Simulation summary

Ni5Te4 (I4/m)
functional: r2SCAN
mean Bader charge (Ni): 0.09 e
mean Bader charge (Te): -0.11 e

orthorhombic AgBr3ClRb2 (No. 38)
functional: r²SCAN+rVV10
electron density of states mass: 6.6 m_e
effective density of conduction states at 300 K: 4.3e+20 per cm³
distance to the next conduction band of its spin: 2.92 eV
hole mass: 2.6 m_e
hole density of states mass: 7.0 m_e
effective density of valence states at 300 K: 4.6e+20 per cm³

tetragonal CoCu3Ge4La2 (No. 115)
functional: r2SCAN
volume: 18.0 Å³/atom

trigonal F9Hg2NiRb3 (No. 164)
functional: HSE06
sizes of the largest moments within atomic spheres (Ni): 1.75 μB

monoclinic Co3La8Zn2 (No. 10)
functional: r2SCAN
field gradient Vzz (Zn): 3.33 ×10²¹ V/m²
field gradient's asymmetry (Zn): 0.94
quadrupole coupling size (Zn): 9.83 MHz
highest NQR line (Zn): 2.63 MHz

monoclinic BaIn2Sn3 (No. 12)
functional: r2SCAN
energy of formation: -0.30 eV/atom

tetragonal As4Cd2SiSn (No. 121)
functional: r²SCAN+rVV10
interband ε2 (0.5 eV): 3.6
interband ε2 (0.75 eV): 4.6
interband ε2 (1 eV): 6.3
interband ε2 (1.25 eV): 4.5
interband ε2 (1.5 eV): 4.2
interband ε2 (2 eV): 4.9

tetragonal Ni4PtRh4 (No. 139)
functional: r2SCAN
resistivity times mean free path along worst axis: 10.0 ×10⁻¹⁶ Ω m²
spin polarisation of current: 46 %

monoclinic Ga5Ir2 (No. 15)
functional: r2SCAN
remark: metallic, and in good metals electrons carry most of the heat
bulk over shear modulus: 1.78
longitudinal sound speed: 4.48 km/s
transverse sound speed: 2.54 km/s
mean sound speed: 2.83 km/s
Debye temperature: 333 K
minimum lattice thermal conductivity: 0.83 W/(m K)

monoclinic Ge3I5La6 (No. 12)
functional: r²SCAN+rVV10
permittivity at 633 nm (ε1): 6.7
permittivity at 633 nm (ε2): 5.0

orthorhombic CH3N2ORb (No. 61)
functional: r²SCAN+rVV10
mean Bader charge (Rb): 0.87 e
mean Bader charge (C): 1.86 e
mean Bader charge (O): -1.33 e
mean Bader charge (N): -1.32 e
mean Bader charge (H): 0.41 e

rhombohedral CrGeMn2Se6 (No. 146)
functional: r2SCAN
remark: metallic, and in good metals electrons carry most of the heat
bulk over shear modulus: 2.27
longitudinal sound speed: 4.44 km/s
transverse sound speed: 2.34 km/s
mean sound speed: 2.61 km/s
Debye temperature: 281 K
minimum lattice thermal conductivity: 0.66 W/(m K)

RbBiCuBr6 (P1)
functional: r²SCAN+rVV10
energy above hull: 57 meV/atom
cohesive energy: 2.74 eV/atom
density: 4.44 g/cm³
formation energy with spin-orbit coupling: -0.874 eV/atom

triclinic C22H24Cl2N2O4 (No. 2)
functional: r²SCAN+rVV10
energy above hull: 215 meV/atom
cohesive energy: 4.84 eV/atom
density: 1.44 g/cm³

tetragonal C8KO8Y (No. 124)
functional: r2SCAN
electrons per atom (filled shells, O 2p): 4.7
band centre from the valence band top (filled shells, O 2p): -4.60 eV

Li2MnSn3O8 (R-3m)
functional: r²SCAN+U
quadrupole coupling size (Mn): 23.6 MHz
highest NQR line (Mn): 7.09 MHz
field gradient Vzz (Sn): 10.5 ×10²¹ V/m²
field gradient's asymmetry (Sn): 0.35